- hexagonal Hf₆BSn₂ (space group P6̄2m): PET-OMat-S (machine-learned potential) elastic constant C44 83.71 GPa
- monoclinic Pb₄GeSn₃ (space group Cm): MACE-MPA-0 (machine-learned potential) (remark: without LO-TO splitting) highest zone-center phonon frequency 168 cm-1
- NaSbF4 (space group R-3m): DFT (LDA) (remark: doubtful) hole mass (harmonic mean over directions) 2.953 m_e
- orthorhombic MgZn₂Se₃ (space group Pmm2): DFT-PBEsol hole mass (harmonic mean over directions) 0.292 m_e
- cubic Sn₃N₄ (space group Fd3̄m), at a pressure of 20 GPa: MACE-MPA-0 (machine-learned potential) enthalpy relative to the P63/m structure -537.6 meV/atom
- VNi3 (space group I4/mmm), on the lattice of VPd3: DFT (LDA) density of states within about 0.2 eV of the Fermi level 0.977 states/eV per atom, mean Fermi velocity 2.063 10⁵ m/s, largest spin moment on one atom 0.000 μB
- cubic Zn₃Sb₂P₄ (space group P4̄3m): MACE-MPA-0 (machine-learned potential) longitudinal speed of sound in a polycrystal 3.803 km/s, transverse speed of sound in a polycrystal 1.312 km/s, elastic Debye temperature 154.1 K
- trigonal Ca₂AsCl (space group P3m1): GW (G0W0 from PBEsol) theoretical smallest direct gap 2.502 eV